Task: estimate the LAK on r2SCAN geometries result for ZnO:I (P63mc, [I] = 1.2×10²¹ cm⁻³, 2.78% of O sites) (periodically repeated neutral dopants, lattice constants fixed at the undoped r2SCAN values, no SOC) (remark: not checked against measurements).
Answer: E_F − E_C (rigid-band approximation, undoped host at the same electron concentration) 1.181 eV and Fermi-level density of states N(E_F) for the same number of electrons in rigid host bands 2e+21 per eV per cm³

Q: What does HSE06 on r2SCAN geometries give for β-Ga2O3:Ta (C2/m) with [Ta] = 1.6×10²¹ cm⁻³ (4.17% of the Ga sites) (neutral impurity under periodic boundary conditions, site surrounded by 6 O, cell held at the undoped r2SCAN lattice, without spin-orbit coupling) (remark: not checked against measurements)?
A: The E_F − E_C (rigid-band approximation, undoped host at the same electron concentration) is 1.371 eV and the Fermi-level density of states N(E_F) for the same number of electrons in rigid host bands is 2.2e+21 per eV per cm³.

Q: What does TASK on r2SCAN geometries give for the 3C polytype of SiC (F-43m) with antimony substituting for 3.7% of the silicon at a dopant density of 1.8×10²¹ cm⁻³ (periodically repeated neutral dopants, lattice constants fixed at the undoped r2SCAN values, no SOC) (remark: not checked against measurements)?
A: The height of the Fermi level above the conduction band bottom is 0.759 eV.

Q: What does TASK on r2SCAN geometries give for 4H-SiC (P63mc) doped with bismuth to 1.3×10²¹ cm⁻³ (2.78% of the carbon sites) (periodic neutral impurity centers of 3m symmetry, hexagonal site with a first shell of 4 Si, pristine r2SCAN lattice vectors, non-SOC calculation) (remark: not checked against measurements; another form is close in energy, and other methods may prefer it)?
A: The Fermi level referenced to the CBM in the charged, jellium-compensated undoped cell with as many conduction electrons is 0.433 eV.